Simulation summary

gaseous GeH2(CF3), name: dihydrido(trifluoromethyl)germanium
functional: ωB97X-D3(BJ)
center–ligand internuclear distance R(Ge–H): 1.536 Å
Ge–C distance: 2.012 Å
smallest angle subtended at germanium by its carbon and hydrogen neighbours: 107 degrees
∠(C–Ge–H)_max: 108 degrees
angle H-Ge-H: 113 degrees

gaseous GeHMe2⁺, singlet, cation of: hydridodimethylgermanium
functional: ωB97X-D3(BJ)
center–ligand internuclear distance R(Ge–H): 1.526 Å
center–ligand internuclear distance R(Ge–C): 1.904 Å
angle C-Ge-C: 124 degrees
angle between the Ge–C and Ge–H bonds: 118 degrees

gaseous GeHEt3
functional: PBE0-D3(BJ)
d(Ge-H), centre to ligand: 1.543 Å
d(Ge-C), centre to ligand: 1.959 Å
IAO charge on the central Ge: 0.80 e
net atomic charge of the central germanium atom by Bader partitioning: 1.51 e

transition state in the aqueous cleavage of the Ge-H bond of GeH(GeH3)2-H (a cluster model of germanium) by F⁻, 6 further explicit waters, etchant at 1 mol/L, direct path with no adduct; at this point: Ge-F forms, Ge-H breaks and H transfer
functional: B3LYP-D4/C-PCM
length of the Ge–H bond to the leaving group: 2.113 Å
imaginary frequency magnitude: 579 1/cm
incipient Ge–F bond length: 1.928 Å
angle θ between the incipient bond and the bond to the leaving group (LG): 177 degrees

transition state in the aqueous cleavage of the Ge-H bond of GeH(GeH3)(OH)-H (a cluster model of germanium) by water, 3 further explicit waters, in pure water, direct path with no adduct; at this point: Ge-O forms, Ge-H breaks and 3 H transfers
functional: B3LYP-D4/C-PCM
length of the Ge–H bond to the leaving group: 1.796 Å
imaginary frequency magnitude: 777 1/cm
incipient Ge–O bond length: 1.868 Å
angle θ between the incipient bond and the bond to the leaving group (LG): 84 degrees